formula	space group	case	method	remark	result
diamond cubic Si	-	Cd on a lattice site (Cd<sub>Si</sub>)	HSE06	-	zero phonon line (electron capture at charge 0) 0.64 eV; relaxation energy (electron capture at charge 0) 0.15 eV; mean phonon energy (electron capture at charge 0) 46 meV; lower bound on the Huang Rhys factor (electron capture at charge 0) 3.2; classical barrier to nonradiative capture (electron capture at charge 0) 0.41 eV; emission peak if radiative (electron capture at charge 0) 0.49 eV
m-HfO<sub>2</sub>	-	O-site N (N<sub>O</sub>), on the O site with 3 Hf neighbours at a mean 2.08 Å, net spin 0 μB at charge +3 and 1 μB at charge +2, in a metastable form at charge +3	HSE06	one charge is never the lowest (negative U); a lower electronic state was found	mass-weighted displacement ΔQ between the charge states (+3/+2) 2.93 amu^½ Å; largest displacement of an atom between the charge states (+3/+2) 0.24 Å
ZnInGaO4	R3m	Fe on Ga's site, ordered model, neutral, 5 unpaired electrons, averaged over directions	PBEsol (partly with r2SCAN force constants) + T-matrix and Boltzmann transport	the same calculation in r2SCAN missed its lab check; leaves out scattering by the defect's spin or reorientation; the real, disordered material conducts heat much less well	lattice thermal conductivity at 300 K (1e17 defects/cm³) 23.2 W/(m K); lattice thermal conductivity at 300 K (1e18 defects/cm³) 23.2 W/(m K); lattice thermal conductivity at 300 K (1e19 defects/cm³) 23.2 W/(m K); lattice thermal conductivity at 300 K (1e20 defects/cm³) 23.0 W/(m K); lattice thermal conductivity at 300 K (1e21 defects/cm³) 21.6 W/(m K)
clean (110) facet of W	-	HfCl4 adsorbed on a full inhibitor layer of acetic acid (bound by AcOH → C2H3O2* + ½ H2; 7.4 per nm²), 1.48 nm² cell	transition-state theory on r2SCAN+rVV10	not checked against measurements; with estimated vibrations	Arrhenius activation energy of molecular desorption (250 °C) 0.97 eV; log10 of the prefactor of molecular desorption in s⁻¹ (250 °C) 18.3; log10 of the rate constant of molecular desorption in s⁻¹ (150 °C) 6.8; log10 of the rate constant of molecular desorption in s⁻¹ (250 °C) 9.0; log10 of the rate constant of molecular desorption in s⁻¹ (350 °C) 10.5
gaseous GeBrI	-	name: bromoiodogermylene	B2GP-PLYP-D3(BJ)//ωB97X-D3(BJ)	not checked against measurements; probably a little low, as the bonds to iodine come out too short	vertical electron affinity 1.45 eV; anion vertical detachment energy 1.83 eV
alpha-quartz SiO<sub>2</sub>	-	Ca in an interstitial position (Ca<sub>i</sub>), in the lowest form on its migration path	HSE06	not checked against measurements	relaxation volume (charge +2, Fermi level at the valence band top) 12.5 Å³; relaxation volume (charge +2, Fermi level at the conduction band bottom) 46.1 Å³
a-InGaZnO (In:Ga:Zn = 5:1:3)	-	In atom (bonded to 6 O; to 5 O without the defect; 2.73 Å from the defect) at interstitial H (charge +1; as a hydroxyl; nearest metals Zn at 2.4 Å, In at 2.7 Å, Ga at 2.8 Å, In at 2.8 Å and Zn at 3.0 Å)	r2SCAN	such values missed their lab check, which had only other elements; a learned potential made the glass	quadrupole coupling C_Q of ¹¹⁵In -206 MHz; field-gradient asymmetry η 0.39
As substituting for Si at the coincidence interface of tetragonal MoSi2(110) with Ti-terminated TiN(111)	-	one solute atom per 0.71 nm², matched at 4:9 surface cells, rotated by 0.1°, TiN strained by 0.9% and 0.6%	r2SCAN	not checked against measurements; an idealized interface, with no sites tried inside the TiN; the conductor would break within itself first	free-surface segregation energy from a substitutional site in bulk MoSi2 (negative if bound) (solute on the MoSi2 fracture surface) -0.90 eV
interstitial C near the interface of SiO<sub>2</sub> on the polar faces of 4H-SiC	-	4.5 Å into the amorphous SiO2 from interface 2, the C face, (000-1), of 4H-SiC against SiO2, bonded to 1 O + 1 Si at charge +2, bonded to 1 O + 2 Si at charge -2, Fermi level at the VBM of 4H-SiC, against graphite	HISS	one site in one model; includes a wider rearrangement of the stack; not converged with the cell's size; not checked against measurements	formation energy (charge -2) 12.30 eV
Cl-covered pseudomorphic Si<sub>0.5</sub>Ge<sub>0.5</sub>(001)-2×1 with the in-plane lattice of Si, film strain −2.0%	-	reaction SiCl2(g) + Cl* → SiCl3* (insertion in a surface bond) at a surface Si atom, 2.36 nm² cell	r2SCAN+rVV10	one random arrangement of the alloy	length of the new Si-Si bond in the product 2.34 Å; length of the new Si-Cl bond in the product 2.05 Å
N–O bond scission in NO* to give N* and O* on CsCl-structured RuSi(110) with mixed Ru/Si termination	-	-	harmonic transition-state theory on optB88-vdW//rev-vdW-DF2	the same calculation in rev-vdW-DF2 missed its lab check on barriers	log10 of the forward rate constant in s⁻¹ (200 °C) 6.3; log10 of the forward rate constant in s⁻¹ (300 °C) 7.3; log10 of the forward rate constant in s⁻¹ (400 °C) 8.0; log10 of the backward rate constant in s⁻¹ (300 °C, per site at unit coverages) -7.2
bixbyite In<sub>2</sub>O<sub>3</sub>	-	Ti in an interstitial position (Ti<sub>i</sub>)	r2SCAN	the spin is unsure; a lower state may be missing	unpaired electrons (charge +4) 0.0; unpaired electrons (charge +3) 1
N_O defect in a-In-Ga-Zn-O with a cation ratio of In:Ga:Zn = 1:4:1	-	at an O site originally bonded to Ga at 1.82 Å, Ga at 2.03 Å, Ga at 2.18 Å, In at 2.34 Å	HISS	a learned potential made the glass; not checked against measurements, and a related check on crystals missed; a single hole may be bound too weakly; one site in one model	effective correlation energy U 0.23 eV
reaction Ta((CH3)3CN)(N(CH3)2)3(g) → Ta(s) + CH3C(CH2)CH3(g) + 3 CH3NCH2(g) + 2 H2(g) + 1/2 N2(g)	-	-	optB88-vdW//rev-vdW-DF2	this method missed its lab check, putting depositions too far uphill	electronic reaction energy 5.82 eV; reaction free energy with each gas at 1 bar (200 °C) 1.16 eV; reaction free energy with each gas at 1 bar (300 °C) 0.34 eV; reaction free energy with each gas at 1 bar (400 °C) -0.48 eV
octafluorocyclobutane adsorbed on Ir(111), with a quarter layer of O in fcc hollows (2×2)	-	coverage 0.98 per nm², intact	rev-vdW-DF2	not checked against measurements	adsorption energy (negative if bound) -0.32 eV
an O vacancy with added F near the interface of amorphous HfO2 on amorphous In3GaZn2O8	-	5.1 Å into the amorphous HfO2 from interface 1	HSE06	one site in one model	net spin moment (charge state +1) 0.00 μB; length of the F atom's shortest bond, to Hf (charge state +1) 2.028 Å; intrinsic atomic orbital (IAO) charge of the F atom (charge state +1) -0.46 e